Calculated properties

crystal  symmetry  case  method  remark  result
Ga at the Si site near the Si3N4-on-GaN polar-face interfaces  -  5.0 Å into the amorphous Si3N4 from interface 2, the N face, (000-1), of GaN against Si3N4, at a site bonded to 4 N, Fermi level at the VBM of GaN, against α-Ga and Si  HISS  one site in one model; a hybrid's energy for a metal is a doubtful reference; not checked against measurements  E^f (q = +1) -0.07 eV; E^f (q = 0) 2.16 eV; E^f (q = -1) 4.67 eV
amorphous In-Zn-O with In:Zn = 1:1  -  O atom (bonded to 1 In and 2 Zn at 1.84 to 2.09 Å), defect-free, quenched sample 5  r2SCAN with semicore states  such values missed their lab check; a learned potential made the glass  ¹⁷O NMR quadrupolar coupling parameter C_Q 5.09 MHz
bare Pd(111) surface  -  surface Pd atom (bonded to 9 Pd, and to Ti of the adsorbate; 0.1 Å above the adsorbate-free surface's top heavy atom) beside the adsorbed product of the step Ti(NMe2)4 → Ti(NMe2)3* + NMe2*, coverage 0.95 per nm²  RPBE ΔSCF on r2SCAN+rVV10 geometries  its lab check passed, but had no case like this; the product may have lower forms  Pd 3d5/2 BE (vs. E_F, one-point calibration to experiment) 335.66 eV; Pd 3d5/2 binding energy shift relative to the substrate peak 0.58 eV
N2H4(ads) → NH2NH(ads) + H(ads) on MeCp-covered Ru(0001) (1.9 MeCp/nm²)  -  1.59 nm² cell  harmonic transition-state theory on optB88-vdW//rev-vdW-DF2  the same calculation in rev-vdW-DF2 missed its lab check on clean surfaces' barriers; any barrier to entering the layer is left out  log₁₀ of the reaction probability per gas-surface collision at 300 °C, without blocking by the layer 0.0
c-boron nitride  -  Be–vacancy complex (Be_B–Vac_N), in its lowest form at each charge  DD-r2SCAN  not checked against measurements  lowest principal value of the force dipole tensor at defect charge q = 0 (positive when it dilates the crystal) -1.6 eV; middle principal value of the elastic dipole tensor P_ij at q = 0 (positive = expands the crystal) 2.6 eV; highest principal component of the elastic dipole tensor, P_max (charge state 0, positive for expansion of the host) 2.6 eV
elementary step Si3H8(ads) + I(ads) → SiH3SiH2SiH2(ads) + HI(ads) on tetragonal MoSi2(110) (Mo/Si termination)  -  -  rev-vdW-DF2  this method missed its lab check; an adsorbate has partly split  energy barrier measured from the isolated adsorbed reactants 1.10 eV
reaction [Pt(C2H7NO)(H2O)2]²⁺ ⇌ [Pt(C2H6NO)(H2O)2]⁺ + H⁺ in aqueous solution  -  ligand, in any protonation state: ethanolamine  r2SCAN-D4/SMD//B3LYP-D4 with no outer waters and a literature proton hydration energy  the same calculation in ωB97M-V/SMD missed its lab check; the method's mean absolute error on like measurements is 4.0 log units  pK_a at 25 °C -2.0
aqueous InCl2(H2O)-NHIn(OH)2(H2O) + HF reaction (In–N cleavage, InN cluster model)  -  3 further explicit waters, etchant at 1 mol/L, a path on which the metal first binds the new group  LC-ωPBE-D3(BJ)/SMD//B3LYP-D4  this method missed its lab check; includes the metal's uptake of water; the metal may hold too few waters; forms with a further bridge, which can be much lower, were left out  reactant-complex free energy at 25 °C, referenced to the free reactants -41.2 kJ mol⁻¹; Gibbs free energy of the first transition state (In-F bond formation) relative to the separated reactants at 25 °C -7.5 kJ mol⁻¹; intermediate free energy referenced to the free reactants (bond not yet broken, entering group other than water bonded to the metal, 25 °C) -41.8 kJ mol⁻¹; relative Gibbs energy of TS2 (In-N cleavage and H transfer, 25 °C, separated reactants = 0) 18.4 kJ mol⁻¹; free energy of the product complex with respect to the isolated reactants at 25 °C -61.8 kJ mol⁻¹
hydroxylated wurtzite ZnO(0001), with 5.6 bridging OH per nm²  -  Zn atom (in C2H5Zn; bonded to C, and to 2 O of the surface) of reacted ZnEt2 (split into C2H5Zn (on O) and C2H5 (on Zn)), coverage 0.92 per nm²  HSE06 ΔSCF on r2SCAN+rVV10 geometries  its lab check passed, but had no case like this; the slab has an unscreened polarization field; the slab's own field lowers the top's lines by roughly 0.2 eV against the substrate's; other products may be lower  Zn 2p3/2 binding energy shift relative to the substrate peak 0.74 eV
interstitial Ir impurity in hydrogenated silicon carbonitride dielectric (amorphous SiCN:H, [H] = 21 at.%)  -  charge +2, Fermi level at mid-gap, mean over cells' lowest sites  r2SCAN+rVV10 on r2SCAN geometries  not checked against measurements; the glass is a bond-switching model; the guest binds to a flaw of the glass in some cells; the glass settled further in some cells; an electronic state is unsure  heat of solution relative to bulk Ir 1.74 eV; solution energy relative to an isolated Ir atom -5.84 eV
amorphous mixed oxide of indium, gallium and zinc in the atomic proportions 2:1:1  -  O atom (bonded to 2 In, 1 Ga and 1 Zn; 2.86 Å from the defect) at interstitial H (charge +1; as a hydroxyl; nearest metals Ga at 2.3 Å, In at 2.6 Å, In at 2.8 Å, Ga at 3.1 Å and In at 3.2 Å)  r²SCAN  such values missed their lab check; a learned potential made the glass; includes a lasting rearrangement of the glass  ¹⁷O NMR quadrupolar coupling parameter C_Q 2.66 MHz; EFG tensor asymmetry 0.60
vanadium aluminum carbide  P63/mmc  vacancy-mediated migration of Mo, on Al's site, paired with a vacancy of Al  HSE06 on r2SCAN geometries  not checked against measurements; a hybrid on so coarse a k-mesh is unreliable in a metal; activation energies built on it missed their lab check  in-plane migration barrier, (001) plane 1.49 eV; energy of the highest solute–vacancy exchange transition state above the lowest-energy solute–vacancy pair 1.49 eV
dissociation of adsorbed SiH2I2 into adsorbed SiH2I and adsorbed I on the Si-terminated (111) surface of CoSi2 precovered with 3.4 ethylcyclopentadienyl (EtCp) per nm²  -  1.49 nm² cell  r2SCAN+rVV10//rev-vdW-DF2  not checked against measurements; the layer rearranges into a higher form than its reference, and a lower one may exist; the layer has a lower arrangement that the search missed  surface reaction energy ΔE, each adsorbate in its own cell -0.86 eV
molybdenum monocarbide  P-6m2  vacancy-mediated migration of Pd, on C's site, paired with a vacancy of C, rich limits set by the pure elements or spontaneous vacancies, ignoring other compounds  RPBE on r2SCAN geometries  the same calculation in r2SCAN missed its lab check; an upper bound; diffusion in real samples may be far faster  activation energy of diffusion with equilibrium vacancies, Mo-rich 3.45 eV; activation energy of diffusion with equilibrium vacancies, C-rich 3.82 eV
aqueous ScF2(H2O)-NHSc(OH)2(H2O) + HCl reaction (Sc–N cleavage, ScN cluster model)  -  3 further explicit waters, etchant at 1 mol/L, its parts already together, a path on which the metal first binds the new group  ωB97M-V/SMD//B3LYP-D4  this method missed its lab check; includes the metal's uptake of water; the metal may hold too few waters; forms with a further bridge, which can be much lower, were left out  reactant-complex free energy at 25 °C, referenced to the free reactants -133.1 kJ mol⁻¹; Gibbs free energy of the first transition state (Sc-Cl bond formation) relative to the separated reactants at 25 °C -113.9 kJ mol⁻¹; intermediate free energy referenced to the free reactants (bond not yet broken, entering group other than water bonded to the metal, 25 °C) -144.4 kJ mol⁻¹; relative Gibbs energy of TS2 (Sc-N cleavage and H transfer, 25 °C, separated reactants = 0) -84.9 kJ mol⁻¹; free energy of the product complex with respect to the isolated reactants at 25 °C -193.3 kJ mol⁻¹
TaCl5 adsorbed on the Si-terminated (10-12) face of TaSi2 after preadsorption of 6.5 CH3 species per nm²  -  1.53 nm² cell  optB88-vdW//rev-vdW-DF2  the same calculation in rev-vdW-DF2 missed its lab check on clean surfaces; the surface itself rearranges  E_ad (negative = bound) -0.82 eV
interstitial H near the interface of amorphous HfO2 on amorphous Al2O3  -  2.7 Å into the amorphous HfO2 from interface 1, bonded to 1 O at charge +1, bonded to 2 Hf at charge -1  TASK  one site in one model; a metastable level in HSE06; includes a wider rearrangement of the stack; the H stays a proton, with its electrons on the stack's own atoms; its depth differs with its charge; the same calculation in HSE06 missed its lab check  (+1/0) charge transition level above the a-HfO2 VBM 4.66 eV
atomic S on the TiN(100) surface  -  1.4 S atoms/nm², most stable site  BEEF-vdW on rescaled rev-vdW-DF2 geometries  the same calculation in rev-vdW-DF2 missed its lab check on pure metals  energy change on adsorbing one sulfur atom from gaseous H2S, leaving H2 in the gas phase (negative if energy is released) -0.66 eV
N2H4 adsorbed on Ir(211) precovered with 1.6 (Cp) per nm²  -  1.82 nm² cell  RPBE//rev-vdW-DF2  the same calculation in rev-vdW-DF2 missed its lab check on clean surfaces  E_ad (negative = bound) -0.73 eV
SbCl3·NC5H5 → SbCl3 + NC5H5 (gas phase)  -  py: pyridine  CCSD(T)//ωB97X-D3(BJ)  not checked against measurements  ΔE_diss(0 K) 0.52 eV
gas-phase reaction of VCl4 with HN(CH3)2 to form V(N(CH3)2)Cl3 by proton transfer and HCl elimination  -  -  ωB97X-D3(BJ)  -  length of the reacting V–Cl bond in the first reactant 2.12 Å; V–Cl Mayer bond order in the first reactant (reacting bond) 1.20; Hirshfeld stockholder charge of the first reactant's vanadium atom 0.34 e; reacting H-N bond distance in reactant 2 1.01 Å; Mayer bond index for the H-N bond that reacts in the second reactant 0.98
SiMe3Cl adsorbed on Ge(110), with one H on each top Ge atom  -  coverage 0.74 per nm², intact  r2SCAN+rVV10  -  E_def,surf 0.00 eV; adsorbate strain energy (distortion/interaction analysis) 0.00 eV; adsorbate-surface interaction energy E_int at the adsorbed geometry -0.30 eV; nonlocal dispersion contribution to the adsorption energy -0.23 eV
indium phosphide  -  vacancy–H complex (Vac_In–H_i), charge -1, spin 1/2, about Cs symmetry, nucleus: P with 3 In at 2.51 to 2.53 Å, 4.04 Å from the atom with the most spin, mean of 2 alike  DD-PBE0 on HSE06 geometries  -  net spin within the atom's Voronoi cell 0.028 electrons
4H-SiC  P63mc  Mg on Si's site next to Ti on Si's site, 4H polytype, charge -1, C1 symmetry, atom: the defect's Mg, with 4 C as neighbours  r²SCAN  -  Einstein frequency along the stiffest axis (all other atoms fixed) 400 cm⁻¹; middle principal Einstein frequency of the atom with the rest of the lattice held fixed 381 cm⁻¹; single-atom vibrational frequency in the softest direction with all other atoms frozen 343 cm⁻¹
bare Mo(110) surface  -  Si atom (in BrSi; bonded to Br, and to 4 Mo of the surface) of reacted SiBr4 (split into BrSi (on Mo) and 3 × Br (on Mo)), coverage 0.89 per nm²  PBEsol ΔSCF on r2SCAN+rVV10 geometries  its lab check passed, but had no case like this; other products may be lower  Si 2p3/2 BE (vs. E_F, one-point calibration to experiment) 99.25 eV
fluorinated anatase TiO2 (101) slab with 10.3 F atoms per square nanometre  -  reaction Ti(HCOO)* + 3 F* → Ti vacancy + TiF3(HCOO)(g) at a top Ti atom (originally bonded to 4 O and 2 F), 1.16 nm² cell  HSE06-D3(BJ)//r2SCAN+rVV10  not checked against measurements  energy cost of releasing the etch product from the surface into the gas phase 3.68 eV
magnesium oxide  -  substitutional C impurity at the O site (C_O), net spin 3 μB at charge +1 and 2 μB at charge 0  DD-r2SCAN  such values missed their lab check  vertical emission energy for recombination of a conduction band electron with the defect in charge state +1 3.67 eV; vertical photoionisation energy for electron release from charge state 0 6.25 eV; E_em for hole capture at q = 0 (vertical, if radiative) 2.37 eV; vertical valence-band-to-defect transition energy, initial charge +1 4.95 eV
monoclinic HfO2  P21/c  Ca on Hf's site next to F on O's site, charge 0, spin 1/2, on the O site with 3 Hf at a mean 2.08 Å, about C1 symmetry, nucleus: F with 2 Hf at 2.09 to 2.22 Å and 1 Ca at 2.23 Å, part of the defect, 2.94 Å from the atom with the most spin  HSE  this charge is never the stable one  net spin within the atom's Voronoi cell 0.001 electrons
aluminum arsenide  -  B in an interstitial position (B_i), in the lowest form on its migration path  r²SCAN  a rival form or path lies close; not checked against measurements  lowest principal value of the elastic dipole tensor for q = -1, E_F = E_VBM (positive = expansive) 6.1 eV; second-largest principal value of the elastic dipole tensor P_ij at q = -1 with the Fermi level at the valence band edge (positive sign for expansion) 7.7 eV; P_1 in the -1 charge state for E_F = E_v (elastic dipole principal values ordered P_1 ≥ P_2 ≥ P_3, positive for dilatation of the crystal) 10.3 eV
Al(CH3)3 on Al/Rh-terminated RhAl(110) at an initial Al adatom coverage of 15.8 × 10¹⁴ cm⁻²  -  1.01 nm² cell  r2SCAN+rVV10//rev-vdW-DF2  the same calculation in rev-vdW-DF2 missed its lab check on clean surfaces  E_ad (negative = bound) -1.16 eV; change in adsorption energy relative to the clean surface (positive = weaker binding) 0.51 eV
gallium nitride  -  Sc–Si complex (Sc_Ga–Si_Ga), charge +1, C1 symmetry, local vibrational mode: the highest of 7, mainly a stretch of N-Si  r²SCAN  -  mode kinetic energy fraction on N at 1.75 Å from the defect's Si 0.67; proportion of the vibrational mode's kinetic energy localised on the silicon of the defect 0.20; polar angle θ of the displacement relative to c (defect Si) 71 °
gas-phase ligand exchange V(N(CH3)2)4 + AlCl3 → V(N(CH3)2)3Cl + Al(N(CH3)2)Cl2  -  -  ωB97X-D3(BJ)  -  length of the reacting V–N bond in the first reactant 1.85 Å; V–N Mayer bond order in the first reactant (reacting bond) 0.95; Hirshfeld stockholder charge of the first reactant's vanadium atom 0.43 e; reacting Al-Cl bond distance in reactant 2 2.07 Å; Mayer bond index for the Al-Cl bond that reacts in the second reactant 1.27; net atomic charge of Al in the second reactant from Hirshfeld analysis 0.54 e